First-principles data

Formula  Space group  Theory  Remark  Highest-frequency Γ mode without LO–TO splitting [cm-1]
Li6UO6 (lithium uranium oxide)  R-3m  r2SCAN meta-GGA  without LO-TO splitting  719